crystal & system & functional & remark & greatest depth of the Xe (below the host's highest atom, negative above it) [Å] & closest approach of the projectile to any Pt atom [Å] & greatest recoil energy of any of the slab's Pt atoms [eV] \\
\hline
clean (111) surface of platinum & one impact of a neutral 6.8 eV Xe atom, incident angle 45° (0° = normal), undeflected path 1.31 Å from one Pt and 1.61 Å from a second, both in the topmost layer, sample at 0 K & r2SCAN molecular dynamics & one trajectory, not a mean & -1.78 & 2.29 & 0.78 \\